DFT results

Within r²SCAN, with faces that a learned potential relaxed and DFT didn't, NbMoB (Cmcm, #63) (face: (0 1 0)) is found to have a 5 nm particle formation energy from slabs optimized with a machine learning potential rather than DFT of -0.192 eV/atom.
Within r²SCAN+U, with faces that a learned potential relaxed and DFT didn't, KBrF4 (I4/mcm) (face: (0 0 1)) is found to have a 5 nm particle formation energy from slabs optimized with a machine learning potential rather than DFT of -1.724 eV/atom.
Within r²SCAN, with faces that a learned potential relaxed and DFT didn't, MgOsO4 (Cmmm, #65) is found to have a 5 nm particle formation energy from slabs optimized with a machine learning potential rather than DFT of -1.630 eV/atom.
NdGaSb2 (I-42d) (face: (0 0 1)) was studied in r²SCAN+rVV10, with faces that a learned potential relaxed and DFT didn't, where its 5 nm particle formation energy from slabs optimized with a machine learning potential rather than DFT equals -0.590 eV/atom.
Within r²SCAN+rVV10, with faces that a learned potential relaxed and DFT didn't, beta-K2SO4-type Ba2SiO4 is found to have a 5 nm particle formation energy from slabs optimized with a machine learning potential rather than DFT of -3.218 eV/atom.
InSiS3 (P-31m, #162) was studied in r²SCAN+rVV10, with faces that a learned potential relaxed and DFT didn't, where its 5 nm particle formation energy from slabs optimized with a machine learning potential rather than DFT equals -0.669 eV/atom.
Within r²SCAN, with faces that a learned potential relaxed and DFT didn't, Ti6Co7 (R-3m, #166) is found to have a 5 nm particle formation energy from slabs optimized with a machine learning potential rather than DFT of 0.041 eV/atom.
Within r²SCAN, with faces that a learned potential relaxed and DFT didn't, Pb3CuGe5O14 (C2/c) is found to have a 5 nm particle formation energy from slabs optimized with a machine learning potential rather than DFT of -1.506 eV/atom.
Within r²SCAN+rVV10, with faces that a learned potential relaxed and DFT didn't, GdV2O4 (Pnma, #62) is found to have a 5 nm particle formation energy from slabs optimized with a machine learning potential rather than DFT of -2.841 eV/atom.
Within r²SCAN+rVV10, with faces that a learned potential relaxed and DFT didn't, VPt8 (I4/mmm) (face: (0 0 1)) is found to have a 5 nm particle formation energy from slabs optimized with a machine learning potential rather than DFT of -0.006 eV/atom.
TbAlSi2O7 (P21/c) (face: (0 1 1)) was studied in r²SCAN+rVV10, with faces that a learned potential relaxed and DFT didn't, where its 5 nm particle formation energy from slabs optimized with a machine learning potential rather than DFT equals -3.271 eV/atom.
Within r²SCAN, with faces that a learned potential relaxed and DFT didn't, orthorhombic CaTiO3 (Pnma, #62) is found to have a 5 nm particle formation energy from slabs optimized with a machine learning potential rather than DFT of -3.345 eV/atom.